1. MnCoPtGa(110) slab [F-43m, No. 216], thickness t = 4.2 Å: HSEsol net magnetic moment μ 1.53 μB/atom
2. ZrMnGe(001) slab [I4/mmm, No. 139], thickness t = 13.5 Å: LDA net magnetic moment μ 0.78 μB/atom
3. LaCoAs2 [P4/nmm], (100) surface, 11.7 Å film: r2SCAN (remark: doubtful: the cells may be in different spin or electronic states, so their differences needn't come from the stated change) net magnetic moment μ 0.20 μB/atom
4. Fe5Ni [C2/m], (010) surface, 3.6 Å film: HSE06 (remark: not the ground state) net magnetic moment μ 2.71 μB/atom
5. RuCo₂Ag(11-20) slab [P3m1, No. 156], thickness t = 7.9 Å: rev-vdW-DF2 net magnetic moment μ 0.93 μB/atom
6. Cr₅NiS₈(100) slab [P-1, No. 2], thickness t = 10.1 Å: r2SCAN (remark: not the ground state) net magnetic moment μ 1.26 μB/atom
7. CsVS3 [P-1], (100) surface, 10.3 Å film: r2SCAN net magnetic moment μ 0.20 μB/atom
8. Nb₂CrMn(110) slab [Fm-3m, No. 225], thickness t = 8.6 Å: MGGAC net magnetic moment μ 0.60 μB/atom